DFT results

According to DFT-PBEsol, Hg1 Mg2 S4 Zn1 (R3m) has a mean electron mass of 0.16 m_e.

At the TASK level, F6 Ga1 Pb1 Tl1 (P3) shows a mean electron mass of 0.81 m_e.